cubic CdO4Rh2 (Fd-3m, #227) | an optimally tuned hybrid (PBE-based) | tuned amount of Fock exchange in the short range: 15.9 % | Wannier spread Ω of the orbital used for tuning: 0.88 Å²
monoclinic Hg2O4W (C2/c, #15) | an optimally tuned hybrid (PBE-based) | tuned amount of Fock exchange in the short range: 42.9 % | Wannier spread Ω of the orbital used for tuning: 2.55 Å²
tetragonal F4LaTl (P4/mmm, #123) | an optimally tuned hybrid (PBE-based) | tuned amount of Fock exchange in the short range: 60.1 % | Wannier spread Ω of the orbital used for tuning: 1.89 Å²
orthorhombic N3Rb (Cmcm, #63) | an optimally tuned hybrid (PBE-based) | tuned amount of Fock exchange in the short range: 42.4 % | Wannier spread Ω of the orbital used for tuning: 2.50 Å²
trigonal BiSSbSe2 (P3m1, #156) | an optimally tuned hybrid (PBE-based) | tuned amount of Fock exchange in the short range: 19.9 % | Wannier spread Ω of the orbital used for tuning: 4.02 Å²
hexagonal AuH2Rb (P6_3/mmc, #194) | an optimally tuned hybrid (PBE-based) | tuned amount of Fock exchange in the short range: 50.9 % | Wannier spread Ω of the orbital used for tuning: 2.80 Å²
tetragonal AlHgInS4 (I-4, #82) | an optimally tuned hybrid (PBE-based) | tuned amount of Fock exchange in the short range: 30.4 % | Wannier spread Ω of the orbital used for tuning: 1.95 Å²